Simulation summary

PET-OMat-S (machine-learned potential) predicts that intermetallic Ta<sub>2</sub>W<sub>2</sub>Mo<sub>3</sub> [#12] (-1.6% equibiaxial strain in (001)) has a ΔE vs. the undeformed cell of 8.970 meV per atom and a half-trace of the in-plane stress tensor (compression negative) of -5.579 GPa.